Computed values

With PBE, we obtain for EuCd2As2 (P-3m1) a density of states within about 0.4 eV of the Fermi energy of 0.566 states/eV per atom, an electron spin polarization in an energy window around EF of 77.45 % and a largest on-site spin moment of 6.599 μ_B.
With PBE, we obtain for Ga2AlInN2As2 (P3m1) (2 + 2 superlattice) a density of states within about 0.4 eV of the Fermi energy of 0.215 states/eV per atom.
With rev-vdW-DF2, we obtain for a sheet of MoS2 (two layers, parallel, S over a hollow) (remark: doubtful) a CBM depth below vacuum of 4.4 eV.
Calculations on TaSnS2 (P63/mmc) with PBEsol yield a ΔHf of -1.0 eV atom⁻¹.
Calculations on Cd4SSe2Te (Pmmm) with LDA yield a B0 of 74 GPa.
Calculations on AgNbO3 (R-3c) with LAK yield an electron band mass of 0.47 m_e.
With PBEsol, we obtain for SnGe3Se4 (Pm) a mean bond length at the Se site for 6-fold coordination of 2.862 Å.
With vdW-DF-C09, we obtain for a two-dimensional crystal of BiSbSe3 (two layers, turned 180°, Se over a deeper Se) (remark: doubtful) a CBM depth below vacuum of 4.9 eV.